First-principles data

* AgAlSTe (Cc): HSE06 hybrid DFT (remark: doubtful) m$_{h}$* (harmonic average over directions) 0.419 m_e
* AuCrO$_{2}$ (Cmcm): PBEsol+U m$_{h}$* (harmonic average over directions) 0.524 m_e, maximum atom-resolved spin moment 2.980 μB
* K2AcSbTe4 (P2/m): r2SCAN meta-GGA m$_{h}$* (harmonic average over directions) 0.674 m_e
* NaLaIn2Cl6 (R3): DFT (PBEsol) (remark: doubtful) m$_{h}$* (harmonic average over directions) 4.277 m_e